{"compound": "slab of GaN(10-10) with one OH adsorbed at each top-layer Ga site and one H at each top-layer N site", "system": "etch step *Ga + *OH + HF(g) + NH3(g) → *Ga-F + H2O(g) + NH3(g) (HF turning OH into H2O, with NH3 as the proton's relay), 0.99 nm² cell", "method": "r2SCAN+rVV10", "outward surface dipole change per cell from before to after the step, with any gas-phase product removed [e Å]": -0.14}
{"compound": "α-cristobalite SiO2(101) with 4.9 single silanols per nm²", "system": "reaction Ge-O-H* + SiH3(NiPr2) → Ge-O-SiH3* + HNiPr2 (next cycle's ligand exchange; following O-H* + GeCl4 → O-GeCl3* + HCl and then O-GeCl3* + H2O → O-GeCl2(OH)* + HCl and then O-GeCl2(OH)* + H2O → O-GeCl(OH)2* + HCl and then O-GeCl(OH)2* + H2O → O-Ge(OH)3* + HCl; the grafted Ge is bonded to one O of the surface), 1.63 nm² cell", "method": "r2SCAN+rVV10", "Δμz per cell (z outward, surface after the step minus surface before, any gaseous product removed) [e Å]": 0.07}
{"compound": "Si0.5Ge0.5(100) surface with OH on the Si atom and H on the Ge atom of every dimer, on alternating sides of the dimer row", "system": "etch step (*GeH)(*Si)2Si(OH) + HF(g) + H2O(g) → (*Si)2SiF(OH) + *GeH2 + H2O(g) (HF breaking the Si-Ge dimer bond, with H2O as the proton's relay), at the Si that starts bonded to O at 1.66, Si at 2.35, Si at 2.36 and Ge at 2.47 Å, whose 2.47 Å bond breaks, 1.22 nm² cell", "method": "r2SCAN+rVV10", "remark": "one random arrangement of the alloy", "outward surface dipole change per cell from before to after the step, with any gas-phase product removed [e Å]": -0.08}
{"compound": "amorphous Ta2O5 with a surface OH density of 4.7 nm⁻²", "system": "etch step *Ta + *OH + HF(g) + H2O(g) → *Ta-F + H2O(g) + H2O(g) (HF turning OH into H2O, with H2O as the proton's relay), at a site with one Ta that starts bonded to O at 1.88, O at 1.89, O at 1.90, O at 1.91 and O at 2.05 Å, 1.27 nm² cell", "method": "r2SCAN+rVV10", "remark": "one patch of a glass that a learned potential made; the saddle may be that of another motion; the surface is metastable, as it has a lower form", "out-of-plane dipole change per cell at the transition state (relative to the surface before reaction, positive outwards) [e Å]": -0.20}
{"compound": "β-Si3N4(0001) surface with 6.0 NH2 groups and 6.0 NH groups per nm²", "system": "etch step (*N)2(*NH)Si(OH) + H2O(g) + NH3(g) → (*N)(*NH)Si(OH)2 + *NH + NH3(g) (H2O breaking the Si-N back bond (to *N), with NH3 as the proton's relay), 1.50 nm² cell", "method": "r2SCAN+rVV10", "outward surface dipole change per cell from before to after the step, with any gas-phase product removed [e Å]": 0.21}
{"compound": "otherwise H-covered diamond(110) surface", "system": "reaction SiH3* → SiH2* + H* (decomposition of an adsorbed fragment; the group's H moves to a surface C atom that is bonded to its site) at two bonded surface atoms (C-SiH3 and bare C), 1.07 nm² cell", "method": "r2SCAN+rVV10", "remark": "the reference surface relaxed to a lower form", "surface-normal dipole of the simulation cell at the TS minus that of the surface before reaction (positive outwards) [e Å]": -0.02, "product-state change in the outward cell dipole, referenced to the surface before the step [e Å]": 0.01}
{"compound": "hydrogen-passivated Si(100)-2×1 surface with one hydrogen atom on each dimer atom", "system": "etch step (*Si)2(*SiH)SiH + H2O2(g) → (*Si)2SiH(OH) + *SiH(OH) (H2O2 breaking the Si-Si dimer bond; biaxially strained by -2%), 1.14 nm² cell", "method": "r2SCAN+rVV10", "outward surface dipole change per cell from before to after the step, with any gas-phase product removed [e Å]": 0.05}